r²SCAN gives Si3CO8 in C2 a mass density of 2.211 g/cc, a mean nearest-neighbour (NN) spacing of 1.519 angstrom, a unit-cell edge length a of 7.026 angstrom, a cell length b of 11.16 angstrom, a cell length c of 4.646 angstrom and a lattice parameter β (conventional cell) of 112.4 deg.
GGA-PBEsol predicts that rhombohedral chromium gallium carbide in R-3m has a ΔE_f of -0.15 eV per atom.
r²SCAN gives the (110) surface of Co3Pt4Cu in P4/mmm (5.7 Å film) a work function Φ of 5.11 eV.
GGA-PBEsol predicts that a neutral Cd vacancy (site 4 of 6) in Cd6ZnS4Se3 in R3m (42-atom cell, from the pure elements) has a ΔE_f of 3.86 eV.